Compound & Case & Functional & Remark & Result \\
\hline
the Zr vacancy on Si-terminated C49 ZrSi2(021) & ideal cut & PBEsol + transition-state theory with r2SCAN vibrations & the same calculation in r2SCAN missed its lab check on pure metals' adatoms; its lowest form is Si vacancy plus Si on Zr's site; a lower path may exist; a lower form of the defect may exist; another, rearranged cut of this plane is lower; this ideal face wouldn't be stable in equilibrium; an unusually large prefactor, for which the harmonic approximation is untested & log10 of the in-plane defect diffusivity perpendicular to [100] in cm²/s at 300 °C -36.0; log₁₀ δD (surface mass transport, cm³/s, 100 °C, across [100], stoichiometric) -79.1; log₁₀ δD (surface mass transport, cm³/s, 300 °C, across [100], stoichiometric) -54.3; log₁₀ δD (surface mass transport, cm³/s, 400 °C, across [100], stoichiometric) -47.4 \\
clean tungsten (110) surface & reaction HfCp(NMe2)3 → C11H22HfN3* + H* (by C-H scission; HfCp(NMe2)3 = (cyclopentadienyl)tris(dimethylamido)hafnium) at a full inhibitor layer of benzaldehyde (bound by benzaldehyde → C7H5O* + ½ H2; 2.0 per nm²), less one molecule per cell,, lateral cell area: 1.48 nm² & r2SCAN+rVV10 & not checked against measurements & ΔE_rxn (separated reactants → adsorbed products) -2.95 eV \\